Crystal & Space group & Case & Method & Remark & Result \\
\hline
amorphous Ga-Zn mixed oxide with a molar Ga-to-Zn ratio of 5:1 & - & O atom (bonded to 2 Ga; 3.34 Å from the defect) at interstitial H (charge +1; as a hydroxyl; nearest metals Ga at 2.3 Å, Zn at 2.4 Å, Zn at 2.8 Å, Ga at 3.0 Å and Ga at 3.3 Å) & LAK on r2SCAN geometries & such values missed their lab check; a learned potential made the glass & nuclear quadrupole coupling constant C_Q of ¹⁷O 4.87 MHz \\
monoclinic zirconium oxide & P2$_1$/c & N–Cl defect pair (N$_\text{O}$–Cl$_\text{O}$), charge +1, spin 1/2, on the O site with 3 Zr at a mean 2.09 Å and the O site with 3 Zr at a mean 2.09 Å, about C1 symmetry, nucleus: Zr with 5 O at 2.05 to 2.19 Å, 1 N at 2.23 Å and 1 Cl at 2.45 Å, 2.23 Å from the atom with the most spin & PBEsol on HSE06 geometries & this charge is never the stable one; the isotropic part is numerically unsure by about 3 MHz; the isotropic part lacks core polarization & a$_{iso}$(⁹¹Zr) 8.09 MHz \\